Within hybrid DFT (HSE06), boron at an interstitial site (B$_{\mathrm{i}}$) in 4H-SiC (4H polytype, charge state +2, S = 1/2, approximately C_3v symmetry) is found to have a total net spin on boron atoms of 0.43 electrons, a total net spin on carbon atoms of 0.31 electrons and a total net spin on silicon atoms of 0.26 electrons.

Within r²SCAN on HSE06 geometries, a hydrogen–vacancy defect pair (H$_{\mathrm{i}}$–Va$_{\mathrm{N}}$) in h-BN (lattice parameters fixed at measured values, defect charge +1, total spin 1/2, approximate point group Cs) (remark: this charge is never the stable one) is found to have a total net spin on boron atoms of 0.74 electrons, a total net spin on hydrogen atoms of 0.12 electrons and a total net spin on nitrogen atoms of 0.14 electrons.

A zinc–boron defect pair (ZnSi–BSi) in Si (q = 0, S = 1/2, approximate Cs symmetry) was studied in PBEsol on HSE06 geometries (remark: the ground state is unsure; probably depends on the cell's size), where its total net spin on boron atoms equals 0.01 electrons, its total net spin on silicon atoms equals 0.91 electrons and its total net spin on zinc atoms equals 0.08 electrons.

Within DD-PBE0 on HSE06 geometries, a germanium–boron defect pair (GeSi–BSi) in quartz (SiO$_2$) (P3$_2$21) (spin-1/2 center with charge 0 and roughly C1 symmetry) is found to have a total net spin on boron atoms of 0.00 electrons, a total net spin on germanium atoms of -0.01 electrons, a total net spin on oxygen atoms of 1.01 electrons and a total net spin on silicon atoms of 0.00 electrons.